First-principles data

TiMo3STe7 in Pm by rVV10 -> electronic DOS in a window of about ±0.4 eV centered on the Fermi energy 0.533 states/eV per atom
ScInS2 (11-20) in R-3m, d_slab = 3.7 Å by GGA-PBEsol -> ionization potential 5.4 eV
PdAu2In in I-4m2 by GGA-PBEsol -> Debye temperature (elastic) 177.3 K
Sr2CaIr in Pnma, Co at the Ir position (Co_Ir), 1/8 substitution by MS-B86bl -> electronic DOS in a window of about ±0.4 eV centered on the Fermi energy 0.603 states/eV per atom
NbPtGe (010) in P21/m, d_slab = 3.9 Å by HSE06 -> electronic DOS in a window of about ±0.2 eV centered on the Fermi energy 0.439 states/eV per atom
Y6CoSb2 in P-62m by r²SCAN -> cell volume per atom 27 Å³/atom
ScRhAu2 (100) in I4/mmm, d_slab = 9.7 Å by r²SCAN -> workfunction 4.4 eV
Tl2Au4S3 in Pmmn, Ni at the Au position (Ni_Au) (site 2 of 2), 1/16 substitution by r2SCAN+rVV10 -> substitutional energy 0.5 eV
RbKAgP in P21/m, neutral vacant P site (Va_P), supercell of 32 atoms by GGA-PBEsol (remark: doubtful) -> net μ_spin per cell 0.249 μ_B, largest single-site spin moment (m_max) 0.010 μ_B
ZrTiI5Br in Cm by LDA -> electronic DOS in a window of about ±0.4 eV centered on the Fermi energy 0.606 states/eV per atom, spin polarization P close to the Fermi level 44.84 %
Pt3Ge2Si2 in C2/m by r²SCAN -> cell parameter a 12.29 angstrom, lattice parameter b 3.791 angstrom, unit-cell edge length c 5.115 angstrom, ρ 11.23 g/cc, ⟨dNN⟩ 2.427 angstrom, angle β between the conventional lattice vectors a and c 102.5 deg
HfSn2SiO8 in I-4m2, neutral vacant Hf site (Va_Hf), 48-atom supercell, elemental reference states by LDA (remark: doubtful: it includes the strain energy of another functional's geometry) -> energy of formation 18.4 eV
Sc9ZrAl2 in P4/mmm, neutral Al on the Sc site (Al_Sc) (site 1 of 4), 24-atom supercell, elemental reference states by LDA (remark: doubtful: it includes the strain energy of another functional's geometry) -> energy of formation -0.5 eV
Ti2Ge in P-62m by GGA-PBEsol -> cell volume per atom 16 Å³/atom
Pb3Zn2S5 in C2/m, (010) surface, 4.1 Å film by HSEsol+SOC -> theoretical band-gap energy 2.3 eV
Y2CuGe6 in Amm2, (010) surface, 8.0 Å film by BEEF-vdW -> electronic DOS in a window of about ±0.2 eV centered on the Fermi energy 0.379 states/eV per atom
VPt7 in I4/mmm by GGA-PBEsol -> bulk modulus B 282 GPa
GaB3N4 in P-43m by RPA@r2SCAN -> E_mix (ref. GaN and BN, both F-43m) 353.8 meV per atom
HfRhPtIn in I-4m2, (100) surface, 6.3 Å film by r2SCAN+SOC -> workfunction 4.3 eV
ZrSnSe4 in P21/m by PET-OMAD-S+D3(BJ) (machine-learned potential) -> minimum optical phonon frequency ω_min at the Γ point (imaginary modes negative) 47.86 cm-1
YScInAl in P4mm, neutral vacant Sc site (Va_Sc), 32-atom supercell, elemental reference states by PET-MAD-S 1.6 (machine-learned potential) -> energy of formation 1.3 eV
ordered Mg0.5Hg0.5S (100) in Pna21, d_slab = 7.1 Å by r²SCAN -> surface energy per unit area 0.4 J m⁻²
Ta5Co in C2/m by HSE12s -> theoretical band-gap energy 0.0 eV
Nb7Mo in I4/mmm, Re substituting for Mo, 1 in 4 by r2SCAN+SOC -> electronic DOS in a window of about ±0.4 eV centered on the Fermi energy 1.196 states/eV per atom